Computed values

rhombohedral lanthanum osmium hydride LaOsH6 (No. 166) by SCAN+rVV10 → magnetization M 0.12 Bohr magnetons per atom
tetragonal AgEuSF (No. 129) by HSE12s → magnetization M 1.75 Bohr magnetons per atom
rhombohedral Mn4ZnS2Te3 (No. 160) by HSE12 → magnetization M 2.00 Bohr magnetons per atom
monoclinic magnesium manganese oxide MgMn2O3 (No. 12) by PBEsol+SOC → magnetization M 0.00 Bohr magnetons per atom
L21 InPd2Mn, (001) plane strained biaxially by +1.5%, remaining dimensions unchanged by DFT-PBEsol → magnetization M 1.05 Bohr magnetons per atom
Zr2Co2Ag (Immm) by AM05 → magnetization M 0.07 Bohr magnetons per atom
BeHgMnTe3 (Imm2) by DFT (LDA) (remark: not the ground state) → magnetization M 0.83 Bohr magnetons per atom
manganese aluminum boride MAB phase (No. 65), (001) plane strained biaxially by +3%, remaining dimensions unchanged by DFT-PBEsol → magnetization M 0.20 Bohr magnetons per atom
cubic intermetallic NbFe4Au (No. 216) by DFT-HSE06 → magnetization M 1.67 Bohr magnetons per atom
hexagonal vanadium hafnium sulfide VHfS4 (No. 187) by r²SCAN+D3(BJ) → magnetization M 0.17 Bohr magnetons per atom
Rh2CoAl3 (P4/mmm) by MS0 → magnetization M 0.09 Bohr magnetons per atom
tetragonal zirconium cobalt nickel silicide ZrCoNiSi2 (No. 119), [001] axis strained uniaxially by +1% by OFR2 → magnetization M 0.18 Bohr magnetons per atom
orthorhombic MnB2 (manganese diboride) (No. 65) by OFR2 (remark: not the ground state) → magnetization M 0.61 Bohr magnetons per atom; vs observed: MnB2 (AlB2 type, P6/mmm): saturation moment per atom = 0.0833 μB (bulk magnetic measurements)
hexagonal molybdenum vanadium selenide MoVSe4 (No. 187) by PBEsol+SOC → magnetization M 0.14 Bohr magnetons per atom
SrTiF5 (C2/c), at 1.5 GPa by DFT-r2SCAN → magnetization M 0.14 Bohr magnetons per atom
TiAlO3 (R-3), +1% biaxial strain in the (0001) plane, other dimensions held by GAM → magnetization M 0.20 Bohr magnetons per atom
tetragonal intermetallic ZrTi2CuCd2 (No. 139) by DFT-r2SCAN → magnetization M 0.50 Bohr magnetons per atom
tetragonal manganese carbide Mn4C5 (No. 87) by SCAN → magnetization M 0.83 Bohr magnetons per atom
1T-vanadium ditelluride by DFT-r2SCAN → magnetization M 0.43 Bohr magnetons per atom
rhombohedral lanthanum cobalt nickel oxide La2CoNiO6 (No. 148) by DFT-PBEsol → magnetization M 0.21 Bohr magnetons per atom
γ′-Co3Ti, (001) in-plane biaxial strain of +1.5% by DFT-PBEsol → magnetization M 0.64 Bohr magnetons per atom
monoclinic Cu2Ge3O8 (No. 12) by DFT-r2SCAN (remark: not the ground state; doubtful: two programs disagree under PBEsol) → magnetization M 0.15 Bohr magnetons per atom
orthorhombic NiO (nickel oxide) (No. 63) by DFT-HSE06 → magnetization M 0.00 Bohr magnetons per atom
MgMnNi4Au2N2 (I4/mmm), -3% biaxial strain in the (100) plane by PBEsol+SOC (remark: not the ground state) → magnetization M 0.35 Bohr magnetons per atom
triclinic iron niobium vanadium oxide FeNbVO6 (No. 1) by vdW-DF-C09 → magnetization M 0.44 Bohr magnetons per atom
Mg2CoPtCu4 (I4/mmm) by DFT-r2SCAN (remark: not the ground state) → magnetization M 0.20 Bohr magnetons per atom
trigonal barium iron bismuth oxide Ba3FeBi2O9 (No. 164) by AM05 → magnetization M 0.28 Bohr magnetons per atom
monoclinic intermetallic Hf3Fe2CoPt6 (No. 12) by DFT-r2SCAN → magnetization M 0.44 Bohr magnetons per atom
monoclinic yttrium aluminum chromium nitride Y6AlCr2N3 (No. 12) by DFT (LDA) (remark: not the ground state) → magnetization M 0.67 Bohr magnetons per atom
L12 Pd3Cr, under +2.25% shear between [110] and [001] by DFT (LDA) (remark: not the ground state) → magnetization M 0.61 Bohr magnetons per atom
Re2CoGa (F-43m) by DFT-PBEsol → magnetization M 0.43 Bohr magnetons per atom
cubic intermetallic MnFePtAl (No. 216) by DFT-r2SCAN (remark: doubtful: the run may have ended in a false, metastable or unconverged electronic or spin state) → magnetization M 1.48 Bohr magnetons per atom